When a (001) slab of Cu5Al [P2/m, #10] (19.0 Å thick) is calculated with DFT (PBE), the γ_surf is 1.36 J/m².

When a (10-10) slab of wurtzite zinc oxide (11.2 Å thick) is calculated with DFT (PBEsol), the γ_surf is 1.00 J/m².

When a (11-20) slab of MgZn2S3 [R3m, #160] (3.8 Å thick) is calculated with PET-OMat-S+D3(BJ) (machine-learned potential), the γ_surf is 0.58 J/m².

We ran PET-OMat-S (machine-learned potential) on a (010) slab of IrNiSi2 [Pmc21, #26] (12.0 Å thick) and found that its γ_surf is 2.55 J/m².

We ran MACE-MPA-0 (machine-learned potential) on the (110) surface of GdYN2 [P4/mmm] (9.8 Å film) and found that its γ_surf is 1.04 J/m².

When a (11-20) slab of diniobium carbide [P-3m1, #164] (4.7 Å thick) is calculated with DFT (PBE), the γ_surf is 2.93 J/m².

When the (110) surface of MnFePdNi [P4mm] (7.6 Å film) is calculated with SevenNet-0 (machine-learned potential), the γ_surf is 1.21 J/m².

We ran DFT-LDA on a (100) slab of güggenite (MgCu2O3) (8.0 Å thick) (remark: doubtful: it includes the strain energy of another functional's geometry) and found that its γ_surf is 1.27 J/m².